First-principles data

## the gas-phase dissociative ionization e⁻ + SiMe2Ph → SiMe2 + Ph⁺ + 2 e⁻
PBE0-D3(BJ)//ωB97X-D3(BJ) results
remark: not checked against measurements
thermochemical threshold at 0 K: 11.57 eV

## gas-phase dissociative electron attachment e⁻ + TiEtCl2 → TiEtCl + Cl⁻
B2GP-PLYP-D3(BJ)//ωB97X-D3(BJ) results
remark: not checked against measurements
thermochemical threshold at 0 K: 1.35 eV

## bare ruthenium(0001), reaction HfCl4 → HfCl3* + Cl* at a full inhibitor layer of diethyl disulfide (bound by Et2S2 → 2 C2H5S*; 2.5 per nm²), 1.57 nm² supercell, gas pressure 10 Pa
transition-state theory on rev-vdW-DF2//r2SCAN+rVV10 results
remark: not checked against measurements; the inhibitors move aside, over an unknown barrier; the product can fall back, so it assumes a further step that takes 1 s; the top may be a constrained point on the way into the layer; with estimated vibrations
log10 of the net rate per site in s⁻¹ at 150 °C, ignoring competing reactions: -4.8
log10 of the net rate per site in s⁻¹ at 250 °C, ignoring competing reactions: -5.6
log10 of the net rate per site in s⁻¹ at 350 °C, ignoring competing reactions: -6.8

## TaP (I41md), free-standing 0.66 nm thick (100) film, 4 atomic layers, 300 K, current along [010]
RPBE on rescaled r2SCAN geometries results
remark: not checked against measurements
G_ball/W: 3.12 G₀/nm
Sharvin conductance per unit cross section GSh/A: 0.360 ×10¹⁵ S/m²
ratio of ballistic conductance per cross-sectional area to that of the bulk: 7.15
bulk-normalized conductivity (CRTA, same τ as bulk): 3.77

## bare GaN(10-10), C atom (bonded to 2 H, O and C) of intact adsorbed EtOH, coverage 1.01 per nm²
r2SCAN+rVV10 results
remark: at best metastable, as a reacted form is lower
shortest C-H bond distance: 1.09 angstrom
longest C-H bond distance: 1.10 angstrom
bond length d(C-O): 1.44 angstrom
C–C bond length: 1.51 angstrom
height z (z = 0 at the top heavy atom of the adsorbate-free surface): 2.5 angstrom

## polar orthorhombic (Pca21) ZrO2 with Ta on 12.5% of the cation sites and N on 6.25% of the anion sites, stress-free, Zr28Ta4O60N4 SQS supercell, one configuration
HSE06 results
remark: not checked against measurements
K_VRH: 212 GPa
shear modulus (Voigt–Reuss–Hill average): 111 GPa

## gas-phase reaction [BaH2]2 → 2 BaH2
a collision-limit estimate on r2SCAN-D4//PBE0-D3(BJ) results
remark: not checked against measurements
upper bound on log10(k∞/s⁻¹) at 200 °C: -7.4
upper bound on log10(k∞/s⁻¹) at 300 °C: -2.9
upper bound on log10(k∞/s⁻¹) at 400 °C: 0.3

## zinc blende GaN with Li on 4.17% of the cation sites and Zr on 8.33% of the cation sites, stress-free, one quasi-random Ga42Zr4Li2N48 cell
r2SCAN+rVV10 results
remark: not checked against measurements
ΔE relative to wurtzite: 50.1 meV per formula unit